Computed values

Formula  Case  Theory  Remark  Smallest-magnitude principal component of A(²⁷Al) [MHz]  Aluminum-27 A-tensor principal value ranked second by magnitude [MHz]  Largest-magnitude principal value of the ²⁷Al hyperfine tensor [MHz]
AlN (aluminum nitride)  Zr–S defect pair (Zr$_{Al}$–S$_{N}$), charge +1, spin 1/2, about Cs symmetry, nucleus: Al with 3 N at 1.85 to 1.86 Å and 1 S at 2.20 Å, 3.75 Å from the atom with the most spin, mean of 2 alike  HSE06  the isotropic part lacks core polarization  5.61  6.00  8.49
alpha-aluminum oxide  Tc at the Al position, charge +1, spin 3/2, about C3 symmetry, nucleus: Al with 6 O at 1.85 to 1.98 Å, 3.52 Å from the atom with the most spin, mean of 3 alike  HSE06  the isotropic part lacks core polarization  1.78  1.85  3.64